Within r2SCAN+rVV10, a zero-bias MIM junction of FE Hf₀.₅Zr₀.₅O₂(001) (Pca2_1) with W(110) on both sides (8 cation planes thick, ordered alloy, bcc W strained to fit the film, abrupt single-domain model, polarization counted from cubic fluorite, with 1/2 O removed and 1/2 F added for each outermost cation at its top interface) (remark: not checked against measurements) is found to have a ferroelectric modulation of the two-interface mean electron barrier (P↑ minus P↓) of 0.06 eV, an excess energy of the P↑ state over the P↓ state of -0.13 J m⁻² and a top-electrode bias that makes the up and down polarization states degenerate, to first order of 0.11 V.